Calculated properties

| Formula | Symmetry | System | Functional | Remark | Result |
|---|---|---|---|---|---|
| Pb2Sn2SSe3 | Pmm2 | +1.5% uniaxial strain along [010], other dimensions held | BEEF-vdW | - | lowest ω_opt(Γ) (< 0 if imaginary) -99.14 cm⁻¹ |
| ordered Si0.5Ge0.125Sn0.375 | Pmm2 | - | PET-OMAD-S (machine-learned potential) | - | lowest ω_opt(Γ) (< 0 if imaginary) 54.89 cm⁻¹ |
| W3Fe5 | P4/mmm | - | HSE06 | - | lowest ω_opt(Γ) (< 0 if imaginary) 59.64 cm⁻¹ |
| Ag2Cu3Al2 | C2/m | - | PBEsol | - | lowest ω_opt(Γ) (< 0 if imaginary) 81.33 cm⁻¹ |
| ScHfMo4 | F-43m | external pressure of 2.5 GPa | r2SCAN | - | lowest ω_opt(Γ) (< 0 if imaginary) 141.5 cm⁻¹ |
| L12 CrPd3 | Pm-3m | +6.75% shear strain between [110] and [001] | r2SCAN | not the ground state | lowest ω_opt(Γ) (< 0 if imaginary) 127.0 cm⁻¹ |
| Ta2CrMn2Fe | C2/m | - | PBEsol | - | lowest ω_opt(Γ) (< 0 if imaginary) 143.3 cm⁻¹ |
| PNO | Cc | biaxially strained by +1.5% in the (001) plane | r2SCAN | - | lowest ω_opt(Γ) (< 0 if imaginary) 215.5 cm⁻¹; average κL at room temperature 46.89 W m-1 K-1; κl,avg (300 K, no isotope scattering) 46.95 W m-1 K-1 |
| TiV2C2 | R-3m | - | PBEsol | - | lowest ω_opt(Γ) (< 0 if imaginary) 164.6 cm⁻¹ |
| Ta2C | R-3m | - | PBEsol | - | lowest ω_opt(Γ) (< 0 if imaginary) 134.6 cm⁻¹ |
| Lu2BiAsO8 | C2 | - | r2SCAN | - | lowest ω_opt(Γ) (< 0 if imaginary) 70.61 cm⁻¹; orientationally averaged electronic relative permittivity εr,∞ 4.623; static refractive index n(0) averaged over directions 2.150 |
| CsZn4BiAs2 | P4/mmm | - | HISS+SOC | - | lowest ω_opt(Γ) (< 0 if imaginary) -26.11 cm⁻¹ |
| Cs2PbCl2At2 | I4/mmm | external pressure of 6 GPa | LDA | - | lowest ω_opt(Γ) (< 0 if imaginary) -29.88 cm⁻¹ |
| Bi2GeO5 | Cmc21 | +0.75% biaxial strain in the (100) plane | PBEsol | - | lowest ω_opt(Γ) (< 0 if imaginary) 60.69 cm⁻¹; orientationally averaged electronic relative permittivity εr,∞ 5.410; static refractive index n(0) averaged over directions 2.326 |
| SiGeN2O | P1 | -0.75% biaxial strain in the (001) plane | HSE06 | - | lowest ω_opt(Γ) (< 0 if imaginary) 152.5 cm⁻¹ |
| YInCO | R-3m | - | MACE-MPA-0 (machine-learned potential) | - | lowest ω_opt(Γ) (< 0 if imaginary) 51.87 cm⁻¹ |
| ordered MgScMo0.5W0.5O4 | C2/m | uniaxially strained by +1.5% along [010] | r2SCAN | not the ground state | lowest ω_opt(Γ) (< 0 if imaginary) -267.3 cm⁻¹ |
| Ti4RhAu | P4/mmm | - | MACE-MPA-0 (machine-learned potential) | - | lowest ω_opt(Γ) (< 0 if imaginary) 79.33 cm⁻¹ |
| SrB2ZrS3O3 | P1 | - | PBEsol | - | lowest ω_opt(Γ) (< 0 if imaginary) 83.16 cm⁻¹; orientationally averaged electronic relative permittivity εr,∞ 5.193; static refractive index n(0) averaged over directions 2.279 |
| Fe2NiPb | F-43m | - | r2SCAN | - | lowest ω_opt(Γ) (< 0 if imaginary) 161.9 cm⁻¹ |
| zircon-type GdAsO4 | - | shear strain of +3.38% between the [110] and [001] directions | PET-OMat-S (machine-learned potential) | - | lowest ω_opt(Γ) (< 0 if imaginary) 82.96 cm⁻¹ |
| ZrTiSnS6 | P3m1 | uniaxially strained by -2% along [11-20] | PET-OMAD-S+D3(BJ) (machine-learned potential) | - | lowest ω_opt(Γ) (< 0 if imaginary) 34.32 cm⁻¹ |
| TaMoN | P4/nmm | - | r2SCAN | - | lowest ω_opt(Γ) (< 0 if imaginary) 113.7 cm⁻¹ |
| Mn2CoGa | F-43m | biaxially strained by +2.4% in the (001) plane | PBEsol | doubtful | lowest ω_opt(Γ) (< 0 if imaginary) 206.8 cm⁻¹ |